Simulation summary

We ran DFT (r2SCAN) on In2AlRbI6 (R3, no. 146) and found that its lowest optical phonon at the zone centre (negative if imaginary) is 24.93 cm⁻¹.

We ran MACE-MPA-0 (machine-learned potential) on Al4Pt2Co (R-3m, no. 166) (-1.2% biaxial strain in the (0001) plane) and found that its lowest optical phonon at the zone centre (negative if imaginary) is 76.12 cm⁻¹.

When Ni4PtMn (Cmmm, no. 65) (-0.75% uniaxial strain along [100]) is calculated with DFT (r2SCAN), the lowest optical phonon at the zone centre (negative if imaginary) is 133.4 cm⁻¹.

We ran DFT (r2SCAN) on RhFeBaP2 (I-4m2, no. 119) (+1% uniaxial strain along [001]) and found that its lowest optical phonon at the zone centre (negative if imaginary) is 83.81 cm⁻¹.

We ran DFT (r2SCAN) on Co3Ga2Ge (Cmmm) (+3.6% shear strain between [100] and [001]) and found that its lowest optical phonon at the zone centre (negative if imaginary) is 107.8 cm⁻¹.

When KBiS2 (P-3m1) is calculated with DFT (PBEsol), the lowest optical phonon at the zone centre (negative if imaginary) is 61.29 cm⁻¹, the mean electronic relative permittivity is 7.775, the long-wavelength refractive index (mean over directions) is 2.788 and the birefringence (extraordinary less ordinary index) is -0.844.

When Rh2HfSc2 (P-3m1, no. 164) is calculated with DFT (LDA), the lowest optical phonon at the zone centre (negative if imaginary) is 130.8 cm⁻¹.

We ran DFT (PBEsol) on MoC (Cmcm, no. 63) (at 4 GPa) and found that its lowest optical phonon at the zone centre (negative if imaginary) is 137.4 cm⁻¹.

We ran SevenNet-0 (machine-learned potential) on RuLaBa2O6 (R-3, no. 148) (-0.75% biaxial strain in the (0001) plane) (remark: not the ground state) and found that its lowest optical phonon at the zone centre (negative if imaginary) is -35.82 cm⁻¹.

We ran SevenNet-0 (machine-learned potential) on V3SnCGe3 (P3m1, no. 156) (on the lattice of SnSi3CGe3) and found that its lowest optical phonon at the zone centre (negative if imaginary) is -61.12 cm⁻¹.

When InSrP (P3m1, no. 156) is calculated with WC, the lowest optical phonon at the zone centre (negative if imaginary) is 106.1 cm⁻¹.

When AuInTe2 (P1) (-1.6% biaxial strain in the (001) plane) is calculated with DFT (PBEsol), the lowest optical phonon at the zone centre (negative if imaginary) is 19.09 cm⁻¹.

We ran hybrid DFT (HSE06) on PtLaGe3 (I4mm, no. 107) (+1.5% uniaxial strain along [001]) and found that its lowest optical phonon at the zone centre (negative if imaginary) is 78.17 cm⁻¹.

We ran DFT (r2SCAN) on ordered BeCdSe1.5S0.5 (Cm, no. 8) and found that its lowest optical phonon at the zone centre (negative if imaginary) is 39.99 cm⁻¹, its mean electronic relative permittivity is 5.968 and its long-wavelength refractive index (mean over directions) is 2.443.

We ran DFT (PBEsol) on AlInS3 (R3c, no. 161) (-3% uniaxial strain along [0001]) and found that its lowest optical phonon at the zone centre (negative if imaginary) is 86.53 cm⁻¹, its mean lattice thermal conductivity at 300 K is 4.274 W/(m K), its lattice thermal conductivity across the c axis at 300 K is 3.890 W/(m K), its lattice thermal conductivity along the c axis at 300 K is 5.041 W/(m K) and its mean lattice thermal conductivity at 300 K with a single isotope of each element is 4.283 W/(m K).

We ran DFT (PBEsol) on ordered Mg0.25Cd0.75S0.5Se0.5 (R3m, no. 160) (+2% biaxial strain in the (0001) plane, other dimensions held) and found that its lowest optical phonon at the zone centre (negative if imaginary) is -50.19 cm⁻¹.

We ran DFT (PBEsol) on TiPdCuIn (F-43m) and found that its lowest optical phonon at the zone centre (negative if imaginary) is 115.4 cm⁻¹, its electron-phonon coupling constant λ is 0.436 and its electrons' mean free path at 300 K is 3.417 nm.

We ran PET-OMat-S (machine-learned potential) on MoYGe (P4/nmm, no. 129) (on the lattice of YTaGe) and found that its lowest optical phonon at the zone centre (negative if imaginary) is 12.18 cm⁻¹.

We ran HSE06+D3 on HP1-SiS2 and found that its lowest optical phonon at the zone centre (negative if imaginary) is 76.11 cm⁻¹.

When CuCd2Ti6 (Fmmm, no. 69) (+2.25% uniaxial strain along [010], other dimensions held) is calculated with DFT (PBEsol), the lowest optical phonon at the zone centre (negative if imaginary) is 82.32 cm⁻¹.

When Ag5Co (Cmmm, no. 65) (on the lattice of PtAg5) is calculated with PET-OMat-S (machine-learned potential), the lowest optical phonon at the zone centre (negative if imaginary) is 81.31 cm⁻¹.

We ran DFT (PBEsol) on ZnIr3 (Cmmm, no. 65) and found that its lowest optical phonon at the zone centre (negative if imaginary) is 54.54 cm⁻¹, its electron-phonon coupling constant λ is 0.586 and its electrons' mean free path at 300 K is 4.548 nm.

We ran r2SCAN+D4 on RbCl2 (I4/mmm) and found that its lowest optical phonon at the zone centre (negative if imaginary) is 26.81 cm⁻¹, its mean electronic relative permittivity is 2.994, its long-wavelength refractive index (mean over directions) is 1.730 and its birefringence (extraordinary less ordinary index) is 0.699.

When cubic ZnTe (-1% biaxial strain in the (001) plane) is calculated with DFT (PBEsol), the lowest optical phonon at the zone centre (negative if imaginary) is 183.5 cm⁻¹, the mean lattice thermal conductivity at 300 K is 22.21 W/(m K), the lattice thermal conductivity across the c axis at 300 K is 22.10 W/(m K), the lattice thermal conductivity along the c axis at 300 K is 22.45 W/(m K) and the mean lattice thermal conductivity at 300 K with a single isotope of each element is 23.46 W/(m K). Experimentally, unstrained ZnTe (F-43m) has a thermal conductivity of 0.18 W/(cm K), or 18 W/(m K) (300 K, lattice part). Experimentally, unstrained ZnTe (cubic, F-43m) has a thermal conductivity of 0.18 W/(cm K), or 18 W/(m K) (300 K).